DFT results

Ti4SbPN2 [P-6m2] by r2SCAN -> shear modulus 70.3 GPa, modulus of elasticity 186 GPa, lateral contraction ratio ν 0.32, mass density 5.81 g/cm3, hydrostatic bulk modulus 177 GPa, universal anisotropic index 1.5
BaCaLaSbO₆ [P-1] by r2SCAN -> Sb–O nearest-neighbor distance 1.98 Å, La–O nearest-neighbor distance 2.33 Å, Ca–O nearest-neighbor distance 2.38 Å, Ba–O nearest-neighbor distance 2.64 Å